Calculations on monoclinic SnGeSeS (P21/m, monoclinic) with r2SCAN+rVV10 yield an a-axis lattice thermal conductivity at room temperature (r2SCAN, phonon BTE) of 2.15 W/m-K, a BTE-calculated b-direction phonon thermal conductivity κph at room temperature in r2SCAN of 5.85 W/m-K, a lattice thermal conductivity along the c axis at room temperature (BTE, r2SCAN) of 1.02 W/m-K, a κ-weighted median phonon MFP (r2SCAN, BTE, 300 K) of 20.0 nm, a mean κ_lat at room temperature with no phonon–isotope scattering (r2SCAN phonon BTE) of 3.09 W/m-K and a four-phonon scattering rate of heat-carrying phonons normalized to their total rate at room temperature (Boltzmann equation, r2SCAN functional) of 10.3 %.